Calculations on SnTiSi<sub>2</sub>O<sub>7</sub> (C2) with r2SCAN meta-GGA (remark: doubtful) yield an electron effective mass m* of 7.56 m_0.
Calculations on ScPt2Ga (P63/mmc) with r2SCAN+D3(BJ)-ATM yield a DOS near E<sub>F</sub> (about ±0.2 eV) of 0.551 states/eV per atom.
Calculations on LaHfNbO6 (P-31c) with SevenNet-l3i5+D3(BJ) (machine-learned potential) yield a Hill-averaged shear modulus G<sub>H</sub> of 55.56 GPa, a Young's modulus (Voigt–Reuss–Hill average) of 146.4 GPa, an elastic stiffness coefficient c<sub>11</sub> of 261.9 GPa, an elastic stiffness coefficient c<sub>12</sub> of 133.0 GPa, an elastic stiffness coefficient c<sub>13</sub> of 92.62 GPa and an elastic stiffness coefficient c<sub>33</sub> of 135.7 GPa.
Calculations on ordered Al<sub>0.5</sub>In<sub>0.5</sub>SiS<sub>3</sub> (Cm) (ε_[100] = +2.4%, uniaxial) with rVV10 yield an E<sub>strain</sub> of 1.565 meV/atom and a tension-positive uniaxial stress of 0.911 GPa.
Calculations on Sr2Ru4Ge2AsP (Amm2) (-1% biaxial strain in the (100) plane) with r2SCAN meta-GGA yield a wavenumber of the lowest-lying optical phonon at the Brillouin zone centre (negative if imaginary) of 110.8 1/cm.
Calculations on Tl<sub>2</sub>Pb<sub>2</sub>S<sub>3</sub> (C2/m) (ε<sub>biax</sub> = +1% in the (001) plane) with BEEF-vdW yield an E<sub>strain</sub> of 0.987 meV/atom and an average of the two in-plane principal stresses (tension taken as positive) of 0.537 GPa.
With DFT (PBEsol), we obtain for BaPdSnSi<sub>2</sub> (I4mm) (+3% shear, axes [001] and [110]) a calculated bandgap of 0.00 eV.
Calculations on antifluorite Mg2Sn (Fm-3m) with PET-OMAD-S (machine-learned potential) yield a Hill-averaged shear modulus G<sub>H</sub> of 21.90 GPa, a Young's modulus (Voigt–Reuss–Hill average) of 56.61 GPa, an elastic stiffness coefficient c<sub>11</sub> of 69.25 GPa, an elastic stiffness coefficient c<sub>12</sub> of 33.57 GPa, an elastic stiffness coefficient c<sub>44</sub> of 25.12 GPa and a highest zone-center phonon frequency of the computed cell of 259.7 1/cm. In the lab, Mg2Sn (Fm-3m) shows a shear modulus of 34.2 GPa (Voigt average from measured stiffnesses), a C11 of 82.4 GPa (300 K), a C12 of 20.8 GPa and a C44 of 36.6 GPa.